Computed values

| Crystal | Symmetry | Case | Theory | Result |
|---|---|---|---|---|
| Ca2Mg4AsN3 | P1 | La_Ca (5-fold site), 1 out of 6 | RPBE | total magnetic moment per cell 0.926 μ_B; largest atomic spin magnetic moment 0.174 μ_B |
| SnGe2O6 | C2/c | (001) surface, 10.6 Å film | PBEsol | electron affinity 6.04 eV |